According to PBE+D3(BJ), Al5NP4 in Imm2 has a hole mass (harmonic mean over directions) of 0.443 m_e. At the DFT (LDA) level, Cd6SeSTe4 in P3 (-2.4% uniaxial strain along [1-100]) (remark: doubtful: the gap is so narrow that the bands may be inverted) shows a hole mass (harmonic mean over directions) of 0.112 m_e. According to DFT-PBEsol, LaYGa2O6 in I-42m (remark: doubtful) has a hole mass (harmonic mean over directions) of 0.848 m_e. At the DFT-PBE level, Ge2NbO6Sc in Amm2, orthorhombic shows a hole mass (harmonic mean over directions) of 0.895 m_e, a shear modulus (Hill average) of 26.31 GPa and a Young's modulus (Hill average) of 70.99 GPa. According to AM05, a free-standing 2D crystal of ordered Cd0.75Zn0.25F2 (remark: doubtful) has a hole mass (harmonic mean over directions) of 5.334 m_e. At the PBEsol+D3(BJ) level, SnGeSiSe6 in P2 (remark: doubtful: the gap is so narrow that the bands may be inverted) shows a hole mass (harmonic mean over directions) of 0.952 m_e. According to DFT-PBEsol, ordered Sc0.5Al0.5N in R-3m, rhombohedral (+3% uniaxial strain along [11-20], other dimensions held) has a hole mass (harmonic mean over directions) of 0.480 m_e, an energy relative to the unstrained cell of 12.20 meV/atom and a uniaxial stress, positive in tension of 12.96 GPa. At the DFT-PBEsol level, CdSSeZn in P3m1, trigonal (+0.75% biaxial strain in the (0001) plane) shows a hole mass (harmonic mean over directions) of 0.294 m_e, an energy relative to the unstrained cell of 0.685 meV/atom and a mean in-plane stress, positive in tension of 0.771 GPa. At the DFT-PBEsol level, anatase-type zirconia (-3% biaxial strain in the (110) plane, other dimensions held) (remark: doubtful) shows a hole mass (harmonic mean over directions) of 1.095 m_e. At the SCAN level, AlN4ScY2 in R3m, rhombohedral shows a hole mass (harmonic mean over directions) of 0.428 m_e. According to DFT-PBEsol, AlGa2In2N5 in Imm2, orthorhombic (+2% biaxial strain in the (001) plane, other dimensions held) has a hole mass (harmonic mean over directions) of 0.233 m_e, an energy relative to the unstrained cell of 10.73 meV/atom and a mean in-plane stress, positive in tension of 6.692 GPa. According to DFT-PBE, Al2Cd2InO8Sc in Pm, monoclinic (at 3 GPa) (remark: doubtful) has a hole mass (harmonic mean over directions) of 4.097 m_e. At the r2SCAN+rVV10 level, GaS6Ti2Tl in Pmm2, orthorhombic shows a hole mass (harmonic mean over directions) of 0.671 m_e. According to DFT-PBE, ordered AlP0.875As0.125 in Pmm2, orthorhombic (+1% uniaxial strain along [010]) has a hole mass (harmonic mean over directions) of 0.335 m_e, an energy relative to the unstrained cell of 0.781 meV/atom and a uniaxial stress, positive in tension of 1.199 GPa. At the WC level, ordered Sc0.6Ga0.4N in C2/m, monoclinic (-2.25% biaxial strain in the (001) plane, other dimensions held) shows a hole mass (harmonic mean over directions) of 0.477 m_e. According to DFT-PBE, Sc2GaAlS6 in R3 has a hole mass (harmonic mean over directions) of 0.413 m_e.